{"compound": "amorphous InGaZnO4 (cooled at 3 K/ps)", "system": "O atom (bonded to 3 In and 1 Zn; 2.84 Å from the defect) at interstitial H (charge -1; as a hydroxyl; nearest metals Zn at 2.3 Å, Zn at 2.6 Å, Zn at 2.6 Å, In at 2.7 Å and Zn at 2.9 Å)", "method": "DFT-r2SCAN", "remark": "such values missed their lab check; a learned potential made the glass; metals trap two of the electrons, and in HSE06 such forms are almost never as stable as charge +1; includes a lasting rearrangement of the glass", "¹⁷O QCC (C_Q) [MHz]": 1.65, "electric field gradient asymmetry parameter": 0.52}
{"compound": "In-Ga-Zn oxide (amorphous, 1:2:1 metal atomic ratio)", "system": "O atom (bonded to 3 Ga; 3.12 Å from the defect) at an O vacancy holding one H (charge -1; as H on metal; the missing O was bonded to 3 Ga; nearest metals Ga at 1.4 Å, Zn at 2.0 Å, Ga at 2.3 Å, Zn at 3.0 Å and Ga at 3.2 Å)", "method": "HSE06 on r²SCAN geometries", "remark": "such values missed their lab check; a learned potential made the glass; metals trap two of the electrons, and in HSE06 such forms are almost never as stable as charge +1", "¹⁷O QCC (C_Q) [MHz]": 5.56}
{"compound": "a-InZnO (In:Zn = 1:3)", "system": "O atom (bonded to 1 In and 3 Zn; to 1 In and 4 Zn without the defect; 2.61 Å from the defect) at an O vacancy (charge +2; the missing O was bonded to 1 In and 4 Zn; nearest metals Zn at 2.0 Å, Zn at 2.0 Å, In at 2.3 Å, Zn at 2.8 Å and Zn at 2.9 Å)", "method": "DFT-r2SCAN", "remark": "such values missed their lab check; a learned potential made the glass", "¹⁷O QCC (C_Q) [MHz]": -2.13, "electric field gradient asymmetry parameter": 0.68}
{"compound": "amorphous Ga2O3", "system": "O atom (bonded to 3 Ga; 2.50 Å from the defect) at interstitial H (charge +1; as a hydroxyl; nearest metals Ga at 2.2 Å, Ga at 2.3 Å, Ga at 2.6 Å, Ga at 2.9 Å and Ga at 2.9 Å)", "method": "DFT-r2SCAN", "remark": "such values missed their lab check; a learned potential made the glass; includes a lasting rearrangement of the glass", "¹⁷O QCC (C_Q) [MHz]": 5.54, "electric field gradient asymmetry parameter": 0.18}
{"compound": "a-InGaO (In:Ga = 1:1)", "system": "O atom (bonded to 1 In and 3 Ga; 2.54 Å from the defect) at an O vacancy holding one H (charge -1; as H on metal; the missing O was bonded to 3 In and 1 Ga; nearest metals Ga at 1.7 Å, In at 1.8 Å, In at 2.5 Å, Ga at 3.6 Å and Ga at 3.7 Å)", "method": "LAK on r²SCAN geometries", "remark": "such values missed their lab check; a learned potential made the glass; metals trap two of the electrons, and in HSE06 such forms are almost never as stable as charge +1", "¹⁷O QCC (C_Q) [MHz]": -3.33}
{"compound": "In-Ga-Zn oxide (amorphous, 5:1:6 metal atomic ratio)", "system": "O atom (bonded to 1 In and 3 Zn; 2.96 Å from the defect) at an O vacancy holding one H (charge -1; as H on metal; the missing O was bonded to 2 In and 2 Zn; nearest metals Zn at 1.8 Å, In at 2.0 Å, Zn at 2.3 Å, In at 2.7 Å and In at 3.7 Å)", "method": "LAK on r²SCAN geometries", "remark": "such values missed their lab check; a learned potential made the glass; it may ionize in a larger cell; metals trap two of the electrons, and in HSE06 such forms are almost never as stable as charge +1; the sign means little, as η is near 1", "¹⁷O QCC (C_Q) [MHz]": -2.18}
{"compound": "In-Ga-Zn oxide (amorphous, 2:1:1 metal atomic ratio)", "system": "O atom (bonded to 2 In and 1 Ga; 3.17 Å from the defect) at interstitial H (charge -1; as H on metal; nearest metals In at 1.8 Å, In at 1.9 Å, Ga at 2.8 Å, In at 3.4 Å and Ga at 3.5 Å)", "method": "HSE06 on r²SCAN geometries", "remark": "such values missed their lab check; a learned potential made the glass; usually not the lowest form at this charge", "¹⁷O QCC (C_Q) [MHz]": -3.85}
{"compound": "In-Ga-Zn oxide (amorphous, 5:1:3 metal atomic ratio)", "system": "O atom (bonded to 4 In; 3.94 Å from the defect) at interstitial H (charge -1; as a hydroxyl; nearest metals Zn at 2.4 Å, In at 2.6 Å, In at 2.7 Å, In at 2.7 Å and In at 2.8 Å)", "method": "HSE06 on r²SCAN geometries", "remark": "such values missed their lab check; a learned potential made the glass; it may ionize in a larger cell; metals trap two of the electrons, and in HSE06 such forms are almost never as stable as charge +1", "¹⁷O QCC (C_Q) [MHz]": 0.46}
{"compound": "amorphous In2O3", "system": "O atom (of a hydroxyl; neighbours In at 2.24 Å (which has 6 O), In at 2.26 Å (6 O), In at 2.27 Å (6 O); H at 0.996 Å; 1.0 Å from the defect) at interstitial H (charge -1; as a hydroxyl; nearest metals In at 2.9 Å, In at 2.9 Å, In at 2.9 Å, In at 3.0 Å and In at 3.0 Å)", "method": "HSE06 on r²SCAN geometries", "remark": "such values missed their lab check; a learned potential made the glass; it may ionize in a larger cell; metals trap two of the electrons, and in HSE06 such forms are almost never as stable as charge +1; includes a lasting rearrangement of the glass", "¹⁷O QCC (C_Q) [MHz]": -5.02, "electric field gradient asymmetry parameter": 0.16}
{"compound": "In-Ga-Zn oxide (amorphous, 4:2:3 metal atomic ratio)", "system": "O atom (bonded to 3 In and 1 Zn; 2.76 Å from the defect) at interstitial H (charge -1; as H on metal; nearest metals Zn at 1.7 Å, Zn at 1.8 Å, In at 2.4 Å, In at 3.2 Å and Ga at 3.2 Å)", "method": "HSE06 on r²SCAN geometries", "remark": "such values missed their lab check; a learned potential made the glass; usually not the lowest form at this charge; includes a lasting rearrangement of the glass", "¹⁷O QCC (C_Q) [MHz]": 2.30}
{"compound": "amorphous In-Ga-Zn oxide (In:Ga:Zn = 4:1:1)", "system": "O atom (bonded to 2 In and 1 Ga; 2.47 Å from the defect) at an O vacancy holding one H (charge +1; as H on metal; the missing O was bonded to 3 In and 1 Ga; nearest metals In at 2.2 Å, In at 2.2 Å, In at 2.3 Å, Ga at 2.4 Å and In at 3.1 Å)", "method": "HSE06 on r²SCAN geometries", "remark": "such values missed their lab check; a learned potential made the glass", "¹⁷O QCC (C_Q) [MHz]": 5.90}